First-principles data

Au3Ag3Ti4 (space group Cmmm, orthorhombic) by MACE-MPA-0 (machine-learned potential) -> volume per atom 17.3 Å3/atom